Simulation summary

La3RhAl3Ge2 in P-62m, (10-10)-oriented surface, 6.2 Å film
functional: r2SCAN meta-GGA
remark: doubtful
average DOS within approximately ±0.2 eV of the Fermi level: 0.590 states/eV per atom